Simulation summary

Q: What does HSEsol give for K₄₀Cu₇AsO₁₆Se₈ [Imm2, no. 44]?
A: The calculated energy gap is 1.0 eV.

Q: What does r²SCAN+rVV10 give for Pr₂Ni₂Br [P6₃/mmc, no. 194] (remark: 4f moments left out; the magnetic order is undecided)?
A: The maximum magnetic moment on an individual atom is 0.32 Bohr magnetons, the saturation magnetization is 0.05 T, the abs((N_↑ − N_↓)/(N_↑ + N_↓)) at EF is 46 % and the magnetic energy difference ΔE = E_other − EFM (lowest-energy other order) is 0.0 meV per magnetic atom.

Task: estimate the DFT (r2SCAN) result for Ba6Ti3Te2O18 [R-3m].
Answer: ΔE vs. competing phases 15 meV per atom

Q: What does DFT (r2SCAN) give for Ta₃Re₃N [Fd3̄m, no. 227]?
A: The density is 17.93 g/cc, the ΔE vs. competing phases is 188 meV per atom, the cohesive energy is 7.82 eV atom⁻¹ and the electronic DOS g(EF) is 0.93 per eV per atom.

Q: What does DFT (r2SCAN) give for MgAlF₅ [C2/c, no. 15]?
A: The cell volume per atom is 11 Å³ per atom.

Task: estimate the DFT (r2SCAN) result for GaAl3N4 [Pmn21].
Answer: cell volume per atom 11 Å³ per atom

Task: estimate the r²SCAN+rVV10 result for BaZn3Se4 [P3121].
Answer: cell volume per atom 25 Å³ per atom

Task: estimate the DFT (r2SCAN) result for NaMgZnAlTe₄ [Pc, no. 7].
Answer: cell volume per atom 33 Å³ per atom

Q: What does r²SCAN+rVV10 give for GaTeBr [Pnnm, no. 58]?
A: The formation energy per atom is -0.7 eV atom⁻¹.

Q: What does the study of a defect (r²SCAN, against HSE06's band edges) give for O vacancy in SrLaAlTiO6 [R3]?
A: The O vacancy formation energy under O-poor conditions with the Fermi level at mid-gap is -0.90 eV.

Task: estimate the r²SCAN+rVV10 result for Rh₃PdIn₄(211) [Im3̄m, no. 229].
Answer: vacuum work function 4.6 eV

Q: What does DFT (r2SCAN) give for La3GdW6O24 [P1]?
A: The density is 6.77 g/cc, the ΔE vs. competing phases is 3 meV per atom and the cohesive energy is 6.73 eV atom⁻¹.

Q: What does HSE06+D3 give for RbW2O4F5 [P2/c]?
A: The calculated energy gap is 4.5 eV.

Q: What does DFT (r2SCAN) give for the (110) surface of BiCuBr4 [I41/a]?
A: The γ_surf is 0.1 J m-2.

Task: estimate the DFT (r2SCAN) result for Sr₅Sn₃ [I4/mcm, no. 140].
Answer: bulk modulus B0 29 GPa

Q: What does r²SCAN+rVV10 give for Rb₄Sr₂ZrNbO₇N [Pc, no. 7]?
A: The bulk modulus B0 is 74 GPa.

Task: estimate the r²SCAN+D4 result for YZnC₆ [P6/mmm, no. 191].
Answer: formation energy per atom -0.1 eV atom⁻¹

Task: estimate the r²SCAN+rVV10 result for KCuS [Cmcm].
Answer: magnetization M 0.0 μB/atom

Task: estimate the r²SCAN+rVV10 result for Mg₃In₄(010) [Cmmm, no. 65].
Answer: γ_surf 0.7 J m-2

Task: estimate the hybrid DFT (HSE06) result for CuIn11W12O48 [P1] (remark: the magnetic order is undecided).
Answer: magnetization M 0.0 μB/atom

Task: estimate the DFT (r2SCAN) result for V₁₁S₁₆ [P1̄, no. 2].
Answer: magnetization M 0.3 μB/atom

Q: What does DFT (r2SCAN) give for Nb₅WOs₂ [P3₁21, no. 152]?
A: The formation energy per atom is -0.3 eV atom⁻¹.

Q: What does DFT (r2SCAN) give for KW₇Si₆N₁₈ [C2/m, no. 12] (remark: the magnetic order is undecided)?
A: The maximum magnetic moment on an individual atom is 0.38 Bohr magnetons, the saturation magnetization is 0.03 T, the abs((N_↑ − N_↓)/(N_↑ + N_↓)) at EF is 65 % and the magnetic energy difference ΔE = E_other − EFM (lowest-energy other order) is 0.0 meV per magnetic atom.

Task: estimate the DFT (r2SCAN) result for Mg₃BeTe₄ [I4̄2m, no. 121].
Answer: formation energy per atom -0.9 eV atom⁻¹